YPt2InP in P4/nmm by GGA-PBEsol => heat of formation -0.78 eV atom⁻¹
Ti₃GeO₈ in P2/m, no. 10 by SCAN (remark: doubtful: it includes the strain energy of another functional's geometry) => heat of formation -3.02 eV atom⁻¹
gallium phosphide (GaP) in P6̄m2, no. 187 by GGA-PBEsol => heat of formation 0.06 eV atom⁻¹; vs measured: GaP (F-43m): formation enthalpy = -101 kJ/mol
lanthanum aluminate (LaAlO₃) in P3m1, no. 156 by LAK (remark: doubtful: it includes the strain energy of another functional's geometry) => heat of formation -3.03 eV atom⁻¹; vs measured: LaAlO3 (perovskite, R-3c): formation enthalpy = -3.7345 eV/atom (298 K)
GeZr3O8 in R-3m by r²SCAN (remark: doubtful: it includes the strain energy of another functional's geometry) => heat of formation -3.06 eV atom⁻¹
HfPd₆Ge₃Si₃ in P6̄m2, no. 187 by GGA-PBEsol => heat of formation -0.41 eV atom⁻¹
Au3In2 in P-3m1 by SevenNet-0 (machine-learned potential) => heat of formation -0.18 eV atom⁻¹
Zr₃Si₅C₈ in P4̄, no. 81 by r²SCAN => heat of formation -0.15 eV atom⁻¹
CsAlSiO₄ in P1, no. 1 by GGA-PBEsol => heat of formation -2.80 eV atom⁻¹
YInGa₂N₄ in Cm, no. 8 by PET-OMAD-S (machine-learned potential) => heat of formation -0.45 eV atom⁻¹
rock-salt lead selenide by LDA => heat of formation -0.53 eV atom⁻¹; vs measured: formation enthalpy = -100 kJ/mol, or -0.5182 eV/atom (cubic, 298 K)
CuAs2 in Pnnm by GGA-PBEsol (remark: doubtful: it includes the strain energy of another functional's geometry) => heat of formation 0.08 eV atom⁻¹
LaAlSc2O6 in P-3m1 by MACE-MPA-0 (machine-learned potential) => heat of formation -3.22 eV atom⁻¹
MnCd₂Zn₃O₆ in P3m1, no. 156 by GGA-PBE => heat of formation -1.24 eV atom⁻¹
ZnPbF6 in P4/mmm by PBE+D3(BJ) => heat of formation -1.85 eV atom⁻¹
Ge₂HfN₄ in R3m, no. 160 by PET-OMat-S (machine-learned potential) => heat of formation -0.42 eV atom⁻¹
VAl₂Sn₃ in C222₁, no. 20 by GGA-PBE => heat of formation 0.14 eV atom⁻¹
Sr₃HfZr₂O₉ in Cmmm, no. 65 by SevenNet-l3i5 (machine-learned potential) => heat of formation -3.25 eV atom⁻¹
ZrTaNbSi₆ in P2, no. 3 by PET-OMAD-S (machine-learned potential) => heat of formation -0.62 eV atom⁻¹
Ba₂PbSn₃O₉ in P4/mmm, no. 123 by r²SCAN => heat of formation -2.19 eV atom⁻¹
ordered WS₁.₂₅Te₀.₇₅ in Pm, no. 6 by r²SCAN (remark: doubtful: it includes the strain energy of another functional's geometry) => heat of formation -0.55 eV atom⁻¹
HfTiPtSe₆ in P3m1, no. 156 by r2SCAN+rVV10 (remark: doubtful: it includes the strain energy of another functional's geometry) => heat of formation -1.08 eV atom⁻¹
Al₂Cu in P4/mmm, no. 123 by LDA => heat of formation -0.06 eV atom⁻¹; vs measured: Al2Cu (I4/mcm): formation enthalpy = -9.75 kcal/mol (298 K)
GeBiSb3S7 in P3m1 by LDA => heat of formation -0.36 eV atom⁻¹